Computed values

We ran r2SCAN+rVV10 on Ba(OH)2·H2O (Pmc2_1) and found that its first moment of the normalized barium partial phonon density of states is 101 cm-1, its first moment of the normalized oxygen partial phonon density of states is 331 cm-1 and its first moment of the normalized hydrogen partial phonon density of states is 1626 cm-1.